ordered Ba0.5Sr0.5Zr0.5Ti0.5O3 (space group F-43m) (+3% [001] uniaxial strain) was studied in DFT-PBEsol, where its volume equals 13.5 Å³ per atom.
Within DFT-r2SCAN, Ba3Hg4Ge2 (space group C2/m) is found to have a volume of 31.1 Å³ per atom.
Within rVV10, CTe2 (space group Cmce) (at 1.5 GPa) is found to have a volume of 29.4 Å³ per atom.
Within DFT-HSE06, antiperovskite Ni3GaC is found to have a volume of 10.4 Å³ per atom.
Within PET-OMAD-S (machine-learned potential), La3RuSn (space group Pm-3m) is found to have a volume of 31.4 Å³ per atom.
YAl2 (space group Fd-3m) was studied in DFT-PBEsol, where its volume equals 19.8 Å³ per atom.
Within DFT-PBEsol, Mn2Cd5Ga (space group Pbam) is found to have a volume of 17.6 Å³ per atom.
Within DFT-HSE06, YSc4InN6 (space group P3m1) is found to have a volume of 12.0 Å³ per atom.
Within DFT-r2SCAN, Cd2Sn2SiO8 (space group C2/m) (at p = 5 GPa) is found to have a volume of 12.3 Å³ per atom.
n-butane (C4H10) (at p = 4 GPa) was studied in rVV10, where its volume equals 6.1 Å³ per atom.
La2Ni2SnSiAs2 (space group P4mm) (-1% biaxial strain in the (001) plane) was studied in DFT-PBEsol, where its volume equals 20.6 Å³ per atom.
Within HSE06+D3, MgAl2SnO6 (space group P-3m1) is found to have a volume of 11.2 Å³ per atom.
ordered Hf0.5Zr0.5N (space group C2/m) (-1% (001) biaxial strain) was studied in DFT-PBEsol, where its volume equals 11.4 Å³ per atom.
Within DFT-PBEsol, Mg4ZrAg5 (space group P4/mmm) (+0.5% (110) biaxial strain) is found to have a volume of 18.1 Å³ per atom.
Within r2SCAN+D3(BJ), B3N2P (space group Fmm2) is found to have a volume of 11.5 Å³ per atom.
Within PET-OMAD-S (machine-learned potential), CaAl2As2 (space group R-3m) is found to have a volume of 22.9 Å³ per atom.